| Formula | System | Theory | Remark | Stable charge with the Fermi level at the VBM of amorphous InGaZn4O7 [e] | Stable charge with the Fermi level at the CBM of amorphous InGaZn4O7 [e] |
|---|---|---|---|---|---|
| N substituting for O near the a-HfO2/a-InGaZn4O7 interface | distance to interface 2 = 0.8 Å, in a-InGaZn4O7, nearest neighbors 1 × Hf, 1 × In, 2 × Zn | HISS | one site in one model; shallow levels aren't counted; includes a wider rearrangement of the stack; a more oxidized form may be more stable | 5 | -1 |